Task: estimate the transition-state theory on optB88-vdW//r2SCAN+rVV10 (no better than guessing on published processes) result for the initial uptake of tricarbonyl(trimethylenemethane)ruthenium with no inhibitor on Ru(0001) (bare) vs. β-Si₃N₄(0001) (OH: 6.0 nm⁻², NH: 6.0 nm⁻²) (p_precursor = 10 Pa) (remark: r2SCAN+rVV10 missed its lab check on sticking probabilities; first steps on ideal surfaces, not a film's selectivity; the slab has a lower form; this approach missed its lab check on selectivity; uptake on Ru(0001) may be too high; uptake on hydroxylated Si3N4 may be too low).
Answer: log10 of the uptake rate on Ru(0001) over that on hydroxylated Si3N4 (150 °C) 12.8